Simulation summary

r2SCAN meta-GGA predicts that the (331) facet of C15 ZrFe2 has a surface energy of 2.50 J/m2.

r2SCAN meta-GGA gives AgSc7B24O48 (P1) a shear modulus of 25 GPa and a Young's modulus of 63 GPa.

r2SCAN+rVV10 predicts that AgIn24As7Se48 (P1) has a largest atomic moment of 0.28 μB, a magnetisation of 0.00 T and a lead of parallel spins over the best other order of -5 meV per magnetic atom.

r2SCAN+rVV10 predicts that the (11-20) facet of ordered Hg0.5Cd0.5Te0.5Se0.5 (R3m) has a surface energy of 0.32 J/m2.

r2SCAN meta-GGA gives Sn2WO5 (P2_1/c) a density of 6.09 g/cm³, an energy above competing phases of 8 meV/atom and a cohesive energy of 5.45 eV/atom.

r2SCAN meta-GGA gives wurtzite-derived Mg2SbN3 (Cmc2_1) a formation energy of -0.53 eV/atom.

r2SCAN meta-GGA predicts that MgV2O5 (Cmcm) has a formation energy of -2.73 eV/atom.

r2SCAN meta-GGA predicts that CdAlSbS (Pca2_1) has a magnetic moment of 0.00 μB/atom.

r2SCAN+U predicts that titanium sesquioxide (Ti2O3) (C2/c) (remark: the magnetic order is undecided) has a largest atomic moment of 0.64 μB and a magnetisation of 0.00 T.

r2SCAN meta-GGA gives the (111) facet of Ir5ZnGa4 (P4/mmm) a surface energy of 1.76 J/m2.

r2SCAN meta-GGA predicts that CrNiP (Pnma) has a density of 6.62 g/cm³, an energy above competing phases of -121 meV/atom, a cohesive energy of 4.45 eV/atom and a states at Fermi level of 0.15 per eV per atom.

r2SCAN meta-GGA predicts that the (20-1) surface of In5Te (Cm) (remark: on the In side of (20−1), next to In) has a barrier to splitting adsorbed H2O in r2SCAN of 1.19 eV, a barrier to splitting gaseous H2O in r2SCAN of 0.96 eV, an energy of H2O's fragments side by side in r2SCAN of 0.52 eV and a transition-state energy for splitting H2O in r2SCAN of 0.964 eV.

r2SCAN meta-GGA gives ErPt2Si2 (P4/nmm) (remark: 4f moments left out) a magnetic moment of 0.00 μB/atom.

a fit to the RPA's screening (on r2SCAN's bands) predicts that Ag2CdGeTe2Se2 (C2) has an inverse range of the screening of 1.16 Å⁻¹.

G0W0@r2SCAN, with the vacuum from r2SCAN gives the (101) surface of SrAu2F8 (I422) an ionisation energy by G0W0 of 11.50 eV and an electron affinity by G0W0 of 4.96 eV.

HSE06+D3 gives InSb2S4I (C2/m) a calculated band gap of 2.05 eV.

r2SCAN meta-GGA gives Pu2Tl3 (I4/mmm) a density of 13.10 g/cm³, an energy above competing phases of 42 meV/atom, a cohesive energy of 2.75 eV/atom and a states at Fermi level of 1.13 per eV per atom.

optB86b-vdW predicts that Ba2Zn (I4/mmm) has a barrier to sliding of 8.42 meV/Å² and a barrier to sliding, at the harder gap if there are two of 8.42 meV/Å².

r2SCAN+rVV10 gives MgZr3 (Pm-3m) a magnetic moment of 0.00 μB/atom.

r2SCAN meta-GGA predicts that ZrNiZn4 (Pmma) has a bulk modulus of 123 GPa.

DD-RSH-CAM with spin-orbit coupling predicts that TlAgTe (Pnma) has a calculated band gap of 0.84 eV.

r2SCAN meta-GGA gives LuRh3C (Pm-3m) a density of 11.78 g/cm³, an energy above competing phases of 27 meV/atom, a cohesive energy of 6.24 eV/atom and a states at Fermi level of 0.08 per eV per atom.

r2SCAN meta-GGA predicts that TbNi3Cu2 (P6/mmm) (remark: −1.64 eV and −2.08 eV on other faces) has an adsorption energy of F by r2SCAN of -2.725 eV.

r2SCAN meta-GGA predicts that Nb5W2 (R-3m) has a magnetic moment of 0.00 μB/atom.